Calculated properties

At the GGA-PBEsol level, intermetallic SrPtAgGa2 [Cmme] shows a D(E) averaged from about 0.4 eV below to about 0.4 eV above EF of 0.521 states/eV per atom.
At the optPBE-vdW level, a 2D sheet of Cu2MoSe4 (copper molybdenum selenide) [I-42m] (3 ML) shows an electron affinity (EA) of 4.48 eV.
At the rVV10 level, Ge substituting for O (site 1 of 3) in alpha-MoO3 [Pnma] (8.33% Ge) shows a computed highest occupied to lowest unoccupied eigenvalue gap of 0.000 eV.
According to rev-vdW-DF2, scandium sesquiselenide (Sc2Se3) [P-3m1] (remark: without LO-TO splitting) has a highest phonon wavenumber at q = 0 (without LO–TO splitting) of 287 cm-1.
At the HISS level, a (010) film of CuInS2 (about 8 Å thick (on the ordered crystal's own axes), with Te for the outermost S) shows an electron affinity (EA) of 3.88 eV.
According to rMS-RPBEl, a (100)-oriented surface of SrCuNiP2 (strontium copper nickel phosphide) [I-4m2] (12.0 Å slab) has a D(E) averaged from about 0.2 eV below to about 0.2 eV above EF of 0.378 states/eV per atom.
According to r²SCAN, a Ni dopant on a Fe site in rhombohedral bismuth iron oxide [R3c] (1/6 substitution) has a lattice parameter along the a axis of 5.557 Å, a lattice constant c of 13.77 Å, a mean dopant-site bond length (CN = 6) of 2.040 Å and a relative variation of the volume per atom of -1.086 %.
At the r²SCAN+SOC level, a (311)-oriented surface of dipalladium silicide (Pd2Si) [Fm-3m] (11.9 Å slab) shows a D(E) averaged from about 0.2 eV below to about 0.2 eV above EF of 0.387 states/eV per atom.
According to LDA, an Al dopant on a Ge site (site 2 of 3) in Sr2Pd3InGe4 (strontium palladium indium germanide) [C222] (1/12 substitution) (remark: doubtful: it includes the strain energy of another functional's geometry) has an energy of substitution of -0.32 eV.
According to rev-vdW-DF2, BiSF [P3m1] has a volume per atom of 20.4 Å³ per atom.
According to r²SCAN, a (001)-oriented surface of intermetallic Pd8AuZn2 [C2/m] (17.8 Å slab) has a surface energy σ of 1.73 J m⁻².
According to GW (G0W0 from PBEsol), HgZn5Se6 (mercury zinc selenide) [R3] has a computed maximum gap around the Fermi energy of 1.699 eV and a computed highest occupied to lowest unoccupied eigenvalue gap of 1.699 eV.
According to r²SCAN, the (100) surface of B11 TiAu [P4/nmm] (8.3 Å film) has a surface energy σ of 2.03 J m⁻².
According to r²SCAN, a (11-20)-oriented surface of Ga4NP2As [P3m1] (9.3 Å slab) (remark: doubtful: the reference from which the result counts may be unsound) has a surface energy σ of 0.31 J m⁻².
At the r²SCAN+SOC level, the (010) surface of Ca3Zn2As4 [C2/m] (4.1 Å film) shows an ionisation energy of 3.88 eV.
At the GGA-PBEsol level, a (110)-oriented surface of intermetallic Mn4Co3Ni [P4/mmm] (10.0 Å slab) shows a D(E) averaged from about 0.2 eV below to about 0.2 eV above EF of 1.066 states/eV per atom, a spin polarization P close to the Fermi level of 39.73 % and a maximum local spin moment of 3.471 μB.
According to LDA, a Ga dopant on a Pt site in L12 AgPt3 [Pm-3m] (x_Ga = 16.7%) has a D(E) averaged from about 0.4 eV below to about 0.4 eV above EF of 0.544 states/eV per atom.
At the r²SCAN level, a (010)-oriented surface of lanthanum diantimonide (LaSb2) [P21/c] (7.3 Å slab) shows a computed VBM–CBM gap of 0.00 eV. When bulk LaSb2 (Cmce) is measured, the band gap is 0 eV (a metal, no gap).
At the PET-OMAD-S (machine-learned potential) level, a (001)-oriented surface of intermetallic RhPt8Al2 [C2/m] (5.9 Å slab) shows a surface energy σ of 1.91 J m⁻².
According to MGGAC, a (010)-oriented surface of Ti2IrSi2 (titanium iridium silicide) [C2/m] (7.7 Å slab) has a vacuum work function of 4.69 eV.
At the SOGGA level, a (110) film of Ni2AgSi (about 8 Å thick (on the ordered crystal's own axes)) shows a vacuum work function of 4.58 eV.
According to HSE12, a neutral vacant Ta site in intermetallic TiTaRu6 [P4/mmm] (32-site supercell) has a D(E) averaged from about 0.4 eV below to about 0.4 eV above EF of 0.807 states/eV per atom.
According to BEEF-vdW, a Ge dopant on a Sn site in intermetallic Pd6SnBi2 [Cm] (1/4 substitution) (remark: doubtful: it includes the strain energy of another functional's geometry) has an energy of substitution of 0.68 eV.
At the r²SCAN level, a (010)-oriented surface of Ca3Pt4Si2 (calcium platinum silicide) [C2/m] (8.5 Å slab) shows a D(E) averaged from about 0.2 eV below to about 0.2 eV above EF of 0.474 states/eV per atom.
At the OFR2 level, intermetallic Ta3Mo [Imma] shows a D(E) averaged from about 0.2 eV below to about 0.2 eV above EF of 1.033 states/eV per atom.
According to LDA, Sn2CdSe2S [I4/mmm] has a D(E) averaged from about 0.4 eV below to about 0.4 eV above EF of 0.100 states/eV per atom.
At the r²SCAN level, a (001)-oriented surface of Pd3AsSe [C2/m] (12.8 Å slab) shows a vacuum work function of 4.98 eV.
According to r²SCAN+D3(BJ), a 2D sheet of TiSn2Se6 (titanium tin selenide) [C2/m] (layer count 1) has a formation enthalpy of -0.60 eV/atom.
At the GGA-PBEsol level, a (110)-oriented surface of half-Heusler PdZrGe (8.6 Å slab) shows an ionisation energy of 3.93 eV.
According to HSE, a (100)-oriented surface of In6P5As [C2] (18.8 Å slab) has an average distance from each atom to its closest neighbor of 2.547 Å, a height difference between the highest and lowest nuclei in the film of 17.23 Å and a minimum interatomic distance of 2.515 Å.
According to TASK, a (100)-oriented surface of intermetallic SrIr2In2 [P4/nmm] (9.0 Å slab) has a vacuum work function of 3.57 eV.
According to PET-OMat-S (machine-learned potential), ZnTaVO6 (zinc tantalum vanadium oxide) [Cm] has a volume per atom of 12.1 Å³ per atom.